Computed values

- Nb$_{3}$AsSe$_{3}$ [P6$_{3}$/m], Sn$_{\mathrm{As}}$ defect, 1 in 4: DFT-PBEsol substitution energy E$_{sub}$ 1.99 eV
- Cu2MnSiSe4 [I-42m], B substituting for Si, 1 in 4: DFT-PBEsol substitution energy E$_{sub}$ 0.90 eV
- PtSr$_{2}$NSb [P4/mmm], In$_{\mathrm{Sb}}$ defect, 1 in 6: r2SCAN-L (remark: doubtful: it includes the strain energy of another functional's geometry) substitution energy E$_{sub}$ 1.41 eV
- AlCu$_{2}$Ti [Fm-3m], Sb$_{\mathrm{Cu}}$ defect, 1 in 16: DFT (LDA) (remark: doubtful: it includes the strain energy of another functional's geometry) substitution energy E$_{sub}$ 2.33 eV